Simulation summary

r²SCAN gives B on a Si site at the Si-terminated NiSi2(111)/O-terminated α-quartz SiO2(0001) coincidence interface (one solute atom per 0.88 nm², matched at 7:4 surface cells, rotated by 19.1°, SiO2 strained by 2.4% and 2.4%) (remark: not checked against measurements; an idealized interface, with no sites tried inside the SiO2; the partner has distorted; the conductor would break within itself first; the bare oxygen-rich face may have a lower form) a free-surface segregation energy from a substitutional site in bulk NiSi2 (negative if bound) (solute on the NiSi2 fracture surface) of -0.92 eV.

r²SCAN gives aluminum substituting for nickel at the coincidence interface between Si-terminated NiSi2(111) and Ta-terminated WC-type TaN(0001) (one solute atom per 0.88 nm², matched at 7:12 surface cells, rotated by 10.9°, TaN strained by -1% and -1%) (remark: not checked against measurements; an idealized interface, with no sites tried inside the TaN; the host has moments that may be an artifact; the conductor would break within itself first) a free-surface segregation energy from a substitutional site in bulk NiSi2 (negative if bound) (solute on the TaN fracture surface) of -0.91 eV.